DFT results

[DFT-r2SCAN] Lu2Au2Sn in P4_2/mnm: free-carrier plasma energy without interband screening = 3.22 eV, minimum unscreened ħω_p over polarizations = 2.82 eV, lowest plasmon energy = 14.62 eV, plasmonic quality factor −ε_1/ε_2 at 633 nm = 0.05, solar energy absorption of an opaque layer = 36 %, daylight transmission at 10 nm thickness = 18 %
[DFT-r2SCAN] ScPd3Ga in Cmcm: free-carrier plasma energy without interband screening = 4.88 eV, minimum unscreened ħω_p over polarizations = 3.72 eV, lowest plasmon energy = 12.46 eV, solar energy absorption of an opaque layer = 41 %, daylight transmission at 10 nm thickness = 32 %, hyperbolic bandwidth = 0.00 eV
[r2SCAN+rVV10] Ca2HgSb in Amm2: free-carrier plasma energy without interband screening = 2.75 eV, minimum unscreened ħω_p over polarizations = 1.11 eV, lowest plasmon energy = 1.44 eV, transparency bandwidth above the plasmon resonance = 0.00 eV, solar energy absorption of an opaque layer = 56 %, daylight transmission at 10 nm thickness = 24 %
[r2SCAN+rVV10] Ba3Au4Sb4 in Immm: free-carrier plasma energy without interband screening = 3.20 eV, minimum unscreened ħω_p over polarizations = 2.14 eV, lowest plasmon energy = 11.07 eV, solar energy absorption of an opaque layer = 52 %, daylight transmission at 10 nm thickness = 36 %, hyperbolic bandwidth = 0.00 eV
[DFT-r2SCAN] Ta2Pt3Zn in P4/mmm: free-carrier plasma energy without interband screening = 5.66 eV, minimum unscreened ħω_p over polarizations = 5.47 eV, lowest plasmon energy = 13.79 eV, plasmonic quality factor −ε_1/ε_2 at 633 nm = 0.10, solar energy absorption of an opaque layer = 37 %, daylight transmission at 10 nm thickness = 18 %
[DFT-r2SCAN] Tm2RuB6 in Pbam: free-carrier plasma energy without interband screening = 1.74 eV, minimum unscreened ħω_p over polarizations = 1.32 eV, lowest plasmon energy = 20.58 eV, solar energy absorption of an opaque layer = 54 %, daylight transmission at 10 nm thickness = 23 %, hyperbolic bandwidth = 0.00 eV
[DFT-r2SCAN] V4AlC2As in P-6m2: free-carrier plasma energy without interband screening = 3.19 eV, minimum unscreened ħω_p over polarizations = 1.43 eV, lowest plasmon energy = 22.02 eV, solar energy absorption of an opaque layer = 45 %, daylight transmission at 10 nm thickness = 24 %, hyperbolic bandwidth = 0.01 eV
[DFT-r2SCAN] Sc2Ru3Al in P6_3/mmc: free-carrier plasma energy without interband screening = 3.40 eV, minimum unscreened ħω_p over polarizations = 3.17 eV, lowest plasmon energy = 16.62 eV, plasmonic quality factor −ε_1/ε_2 at 633 nm = 0.07, solar energy absorption of an opaque layer = 36 %, daylight transmission at 10 nm thickness = 17 %
[DFT-r2SCAN] SrCaSn3 in Cmcm: free-carrier plasma energy without interband screening = 3.05 eV, minimum unscreened ħω_p over polarizations = 1.96 eV, lowest plasmon energy = 11.76 eV, plasmonic quality factor −ε_1/ε_2 at 633 nm = 0.11, solar energy absorption of an opaque layer = 51 %, daylight transmission at 10 nm thickness = 33 %
[DFT-r2SCAN] AgAu4Al in Cmmm: free-carrier plasma energy without interband screening = 6.91 eV, minimum unscreened ħω_p over polarizations = 6.66 eV, plasmonic quality factor −ε_1/ε_2 at 633 nm = 1.8, solar energy absorption of an opaque layer = 21 %, daylight transmission at 10 nm thickness = 39 %, hyperbolic bandwidth = 0.00 eV
[r2SCAN+rVV10] Y5PTe4 in I4/mmm: free-carrier plasma energy without interband screening = 3.75 eV, minimum unscreened ħω_p over polarizations = 1.47 eV, lowest plasmon energy = 1.89 eV, transparency bandwidth above the plasmon resonance = 0.00 eV, solar energy absorption of an opaque layer = 56 %, daylight transmission at 10 nm thickness = 61 %
[DFT-r2SCAN] La2Sc2Ge2O in I4/mmm: free-carrier plasma energy without interband screening = 2.13 eV, minimum unscreened ħω_p over polarizations = 1.58 eV, lowest plasmon energy = 13.30 eV, solar energy absorption of an opaque layer = 56 %, daylight transmission at 10 nm thickness = 34 %, hyperbolic bandwidth = 0.00 eV
[DFT-r2SCAN] Sc3Ru3Ga2B in P-62m: free-carrier plasma energy without interband screening = 2.83 eV, lowest plasmon energy = 14.56 eV, solar energy absorption of an opaque layer = 49 %, daylight transmission at 10 nm thickness = 25 %, hyperbolic bandwidth = 0.00 eV, average interband ε₂ between 800 and 2500 nm = 22
[DFT-r2SCAN] PdPt5Sb2 in Pbam: free-carrier plasma energy without interband screening = 3.70 eV, minimum unscreened ħω_p over polarizations = 3.48 eV, lowest plasmon energy = 14.38 eV, solar energy absorption of an opaque layer = 41 %, daylight transmission at 10 nm thickness = 14 %, hyperbolic bandwidth = 0.00 eV
[DFT-r2SCAN] Mg3Ag2In in P4/mmm: free-carrier plasma energy without interband screening = 7.78 eV, minimum unscreened ħω_p over polarizations = 7.62 eV, lowest plasmon energy = 9.91 eV, plasmonic quality factor −ε_1/ε_2 at 633 nm = 1.8, solar energy absorption of an opaque layer = 16 %, daylight transmission at 10 nm thickness = 23 %
[DFT-r2SCAN] Ru2AlAs in P4/mmm: free-carrier plasma energy without interband screening = 5.66 eV, minimum unscreened ħω_p over polarizations = 5.56 eV, lowest plasmon energy = 23.02 eV, solar energy absorption of an opaque layer = 45 %, daylight transmission at 10 nm thickness = 20 %, hyperbolic bandwidth = 0.00 eV
[DFT-r2SCAN] Ti6In2C in Fm-3m: free-carrier plasma energy without interband screening = 2.25 eV, lowest plasmon energy = 14.76 eV, solar energy absorption of an opaque layer = 47 %, daylight transmission at 10 nm thickness = 23 %, average interband ε₂ between 800 and 2500 nm = 31
[DFT-r2SCAN] CaZn11Si in C2/m: free-carrier plasma energy without interband screening = 5.61 eV, minimum unscreened ħω_p over polarizations = 5.02 eV, lowest plasmon energy = 12.65 eV, plasmonic quality factor −ε_1/ε_2 at 633 nm = 0.55, solar energy absorption of an opaque layer = 24 %, daylight transmission at 10 nm thickness = 11 %
[DFT-r2SCAN] YAgIn in P-6m2: free-carrier plasma energy without interband screening = 4.80 eV, minimum unscreened ħω_p over polarizations = 3.93 eV, lowest plasmon energy = 7.15 eV, plasmonic quality factor −ε_1/ε_2 at 633 nm = 0.24, solar energy absorption of an opaque layer = 45 %, daylight transmission at 10 nm thickness = 38 %
[DFT-r2SCAN] CaZr4Zn5 in P4/mmm: free-carrier plasma energy without interband screening = 2.28 eV, minimum unscreened ħω_p over polarizations = 1.10 eV, lowest plasmon energy = 14.40 eV, solar energy absorption of an opaque layer = 45 %, daylight transmission at 10 nm thickness = 20 %, hyperbolic bandwidth = 0.00 eV
[DFT-r2SCAN] MnNi5Te in P4/mmm: free-carrier plasma energy without interband screening = 3.57 eV, lowest plasmon energy = 16.19 eV, plasmonic quality factor −ε_1/ε_2 at 633 nm = 0.50, solar energy absorption of an opaque layer = 34 %, daylight transmission at 10 nm thickness = 22 %, hyperbolic bandwidth = 0.00 eV
[DFT-r2SCAN] Mg2Ag6Zn in P4_2/mnm: free-carrier plasma energy without interband screening = 6.43 eV, minimum unscreened ħω_p over polarizations = 6.09 eV, lowest plasmon energy = 7.54 eV, plasmonic quality factor −ε_1/ε_2 at 633 nm = 4.7, solar energy absorption of an opaque layer = 15 %, daylight transmission at 10 nm thickness = 45 %
[DFT-r2SCAN] PrPd2Si2 in I4/mmm: free-carrier plasma energy without interband screening = 5.52 eV, minimum unscreened ħω_p over polarizations = 4.78 eV, lowest plasmon energy = 14.45 eV, plasmonic quality factor −ε_1/ε_2 at 633 nm = 0.46, solar energy absorption of an opaque layer = 40 %, daylight transmission at 10 nm thickness = 46 %
[DFT-r2SCAN] Sc2Rh5AgB2 in P4/mbm: free-carrier plasma energy without interband screening = 3.64 eV, minimum unscreened ħω_p over polarizations = 2.38 eV, lowest plasmon energy = 19.29 eV, plasmonic quality factor −ε_1/ε_2 at 633 nm = 0.10, solar energy absorption of an opaque layer = 43 %, daylight transmission at 10 nm thickness = 22 %
[DFT-r2SCAN] MoGa5 in P6_322: free-carrier plasma energy without interband screening = 3.86 eV, minimum unscreened ħω_p over polarizations = 2.84 eV, lowest plasmon energy = 15.32 eV, solar energy absorption of an opaque layer = 41 %, daylight transmission at 10 nm thickness = 12 %, hyperbolic bandwidth = 0.01 eV
[DFT-r2SCAN] Sc2HfP3 in C2/m: free-carrier plasma energy without interband screening = 4.70 eV, minimum unscreened ħω_p over polarizations = 4.63 eV, lowest plasmon energy = 18.46 eV, solar energy absorption of an opaque layer = 56 %, daylight transmission at 10 nm thickness = 39 %, hyperbolic bandwidth = 0.00 eV
[DFT-r2SCAN] Hf6VAs2 in P-62m: free-carrier plasma energy without interband screening = 2.28 eV, minimum unscreened ħω_p over polarizations = 2.21 eV, lowest plasmon energy = 18.90 eV, plasmonic quality factor −ε_1/ε_2 at 633 nm = 0.02, solar energy absorption of an opaque layer = 43 %, daylight transmission at 10 nm thickness = 22 %
[DFT-r2SCAN] Mg2In in Pmmn: free-carrier plasma energy without interband screening = 6.73 eV, minimum unscreened ħω_p over polarizations = 5.70 eV, lowest plasmon energy = 11.46 eV, plasmonic quality factor −ε_1/ε_2 at 633 nm = 1.0, solar energy absorption of an opaque layer = 22 %, daylight transmission at 10 nm thickness = 12 %
[DFT-r2SCAN] La2Rh4Sb3 in Cmce: free-carrier plasma energy without interband screening = 2.48 eV, minimum unscreened ħω_p over polarizations = 2.06 eV, lowest plasmon energy = 14.29 eV, solar energy absorption of an opaque layer = 48 %, daylight transmission at 10 nm thickness = 29 %, hyperbolic bandwidth = 0.00 eV
[DFT-r2SCAN] Zr5CdPb3 in P6_3/mcm: free-carrier plasma energy without interband screening = 2.66 eV, minimum unscreened ħω_p over polarizations = 1.74 eV, lowest plasmon energy = 15.35 eV, solar energy absorption of an opaque layer = 48 %, daylight transmission at 10 nm thickness = 26 %, hyperbolic bandwidth = 0.00 eV
[r2SCAN+rVV10] NaCl-type DyBi: free-carrier plasma energy without interband screening = 2.39 eV, lowest plasmon energy = 13.04 eV, solar energy absorption of an opaque layer = 58 %, daylight transmission at 10 nm thickness = 32 %, average interband ε₂ between 800 and 2500 nm = 10
[DFT-r2SCAN] CaAgZnAl in F-43m: free-carrier plasma energy without interband screening = 5.73 eV, lowest plasmon energy = 12.72 eV, plasmonic quality factor −ε_1/ε_2 at 633 nm = 1.3, solar energy absorption of an opaque layer = 30 %, daylight transmission at 10 nm thickness = 27 %, average interband ε₂ between 800 and 2500 nm = 27